Simulation summary

| Formula | Symmetry | Case | Theory | Remark | Result |
|---|---|---|---|---|---|
| LiH (lithium hydride) | R-3m | zinc substituting for lithium (Zn_Li), -2.4% (111) epitaxial strain, dopant fraction 1/16 | DFT (r2SCAN) | doubtful: it includes the strain energy of another functional's geometry | substitution energy 3.11 eV |
| ε-GaTe | P-6m2 | sheet, 2 layers | r²SCAN+D4 | doubtful | electron affinity 3.90 eV |
| In3NAs2 | I-4m2 | - | DFT (r2SCAN) | - | lattice constant a 4.075 Å; lattice constant c 16.98 Å; density 5.986 g/cm³; mean distance to the nearest neighbour 2.439 Å; shortest distance between two atoms 2.284 Å |
| SnSSe | P3m1 | free-standing 2D crystal, 1 ML | PET-OMAD-S+D3(BJ) (machine-learned potential) | - | cleavage energy 0.54 J/m² |